Calculated properties

Within r²SCAN, an In atom (bonded to 4 O and 1 H; to 5 O without the defect; 2.13 Å from the defect) at an O vacancy holding two H (charge +2; as one H on metal and a hydroxyl; the missing O was bonded to 2 In and 2 Zn; nearest metals In at 1.9 Å, In at 2.1 Å, Zn at 2.4 Å, Zn at 3.1 Å and Ga at 3.6 Å) in low-density a-InGaZnO4 model with ρ = 5.53 g·cm⁻³ (remark: not checked against measurements; a learned potential made the glass; without the cell's charged background, about 0.2 eV higher per unit of positive charge; with the core hole its sign may differ) is found to have an initial-state In 1s binding energy relative to the average for indium in the defect-free film of 1.03 eV and a ΔEB(In 1s, initial state) with respect to the same site in the defect-free cell of 0.68 eV.